Q: What does r2SCAN meta-GGA give for La on Zr's site next to a vacancy of O in HfZrO4 [Pc] (polar orthorhombic phase, Hf and Zr in alternate (001) planes, charge -3, on the O site with 2 Zr at 2.04 to 2.16 Å and 1 Hf at 2.13 Å) (remark: such values missed their lab check, which had only other elements; the frozen core may make Hf's shifts 10 to 20% too large)?
A: The Hf 4f binding energy shift relative to defect-free bulk in the initial-state approximation (single atom 2.7 Å from the defect centre) is -0.84 eV, the Hf 4f binding energy shift relative to defect-free bulk in the initial-state approximation (single atom 3.3 Å from the defect centre) is -0.54 eV and the Hf 4f binding energy shift relative to defect-free bulk in the initial-state approximation (single atom 3.4 Å from the defect centre) is -0.69 eV.

Q: What does r2SCAN meta-GGA give for the P-Si pair (P$_\text{Si}$–Si$_\text{Hf}$) in hafnon (hafnium silicate) (charge state +1) (remark: such values missed their lab check, which had only other elements)?
A: The Hf 4f binding energy shift relative to defect-free bulk in the initial-state approximation (single atom 4.8 Å from the defect centre) is 0.28 eV.